Crystal  Symmetry  System  Functional  Remark  Result
HfMgSe2  P6_3/mmc, hexagonal  -  r²SCAN+rVV10  -  net magnetic moment 0.00 μB/atom
O7Ti3Zn  R3, rhombohedral  (02-21) surface  r2SCAN meta-GGA  -  surface energy 0.94 J/m2
AsSe  Cmcm, orthorhombic  -  r²SCAN, for the best-conducting or the mean polarisation  -  energy of the lowest plasmon for the best-conducting or the mean polarisation 7.38 eV
AsGa7N6  R3, rhombohedral  -  a fit to the RPA's screening (on r²SCAN's bands)  -  inverse range of the screening 1.37 Å⁻¹
Ge5Se6  C2/m, monoclinic  -  r2SCAN meta-GGA  -  density 5.54 g/cm³; energy above competing phases 111 meV/atom; cohesive energy 3.29 eV/atom; states at Fermi level 0.38 per eV per atom
AlMo3O8  P-1  -  r2SCAN meta-GGA  -  net magnetic moment 0.00 μB/atom
GeMg6S6Se2  Fm-3m, cubic  -  HSE06 hybrid DFT  -  computed least direct gap 1.90 eV; density 3.25 g/cm³; energy above competing phases 94 meV/atom
Nb12SnGe3  Fm-3  -  r2SCAN meta-GGA  -  density 8.63 g/cm³; cohesive energy 6.06 eV/atom; states at Fermi level 1.348 per eV per atom
InLiS2  Fd-3m, cubic  -  MPB, on r²SCAN with the gap of HSE06  -  shortest wavelength at which a waveguide's dispersion is anomalous 661 nm
GeSe2  I4_1/a, tetragonal  -  HSE06+D3  -  net magnetic moment 0.00 μB/atom
BeMgO4Si  Pnma, orthorhombic  -  r2SCAN meta-GGA  -  formation energy -2.82 eV/atom
CaSiTeO6  P312  -  HSE06 hybrid DFT  -  computed least direct gap 5.74 eV
As4BrPrSr2Y2  P6_3/mmc, hexagonal  temperature: 300  r²SCAN+rVV10  -  lattice thermal conductivity along c at 300 K by the Boltzmann equation in r2SCAN 1.76 W/(m K)
Cu2O3Si  Cmc2_1, orthorhombic  -  Boltzmann equation in r²SCAN  -  share of the lattice thermal conductivity that is tunnelling between modes at 300 K by the Boltzmann equation in r2SCAN 9.65 %; ratio of the best direction's lattice thermal conductivity to the worst's at 300 K by the Boltzmann equation in r2SCAN 1.65; lattice thermal conductivity in its worst direction at 300 K by the Boltzmann equation in r2SCAN 2.84 W/(m K); mean width of the phonons, as a share of their frequency, at 300 K by the Boltzmann equation in r2SCAN 2.80 %; mean lattice thermal conductivity at 300 K by the Boltzmann equation in r2SCAN 3.68 W/(m K)
TiTaReOs  R-3m  -  Meep, on r²SCAN  -  wire grid's extinction ratio at 365 nm 45.7 dB; wire grid's transmittance at 365 nm 61 %
CaNa9O14PdSc4Tl  P-1, triclinic  -  r2SCAN meta-GGA  -  net magnetic moment 0.00 μB/atom
Al2Os  I4/mmm, tetragonal  (001) surface  r2SCAN meta-GGA  -  surface energy 2.13 J/m2
1T-MoS2  -  (10-12) surface  r²SCAN+rVV10  perhaps lowered by a distortion  surface energy 0.31 J/m2
MoNbO4  Pbcn, orthorhombic  -  r²SCAN+U  -  bulk modulus 227 GPa
AgAuGa2Te4  I-4  -  HSE06+D3  -  formation energy -0.27 eV/atom
GeHf3  P4_2/n, tetragonal  (120) surface  r2SCAN meta-GGA  -  work function 3.76 eV
AuCd2GaTe4  I-42m, tetragonal  -  r²SCAN+rVV10  -  bulk modulus 49 GPa
Ti4WO11  C2  temperature: 300  Boltzmann equation in the hybrid HSE06  -  mean lattice thermal conductivity at 300 K by the Boltzmann equation in HSE06 3.83 W/(m K); lattice thermal conductivity in HSE06 at 300 K in the worst direction 2.60 W/(m K); ratio of the lattice thermal conductivity in HSE06 at 300 K in the best direction to that in the worst 2.1; mean width of the phonons, as a share of their frequency, in HSE06 at 300 K 4.4 %; share of the lattice thermal conductivity that is tunnelling between modes at 300 K by the Boltzmann equation in HSE06 21.04 %
Al20P15Si4  Pmma, orthorhombic  -  r2SCAN meta-GGA  -  density 2.29 g/cm³; energy above competing phases 77 meV/atom; cohesive energy 4.12 eV/atom; states at Fermi level 0.13 per eV per atom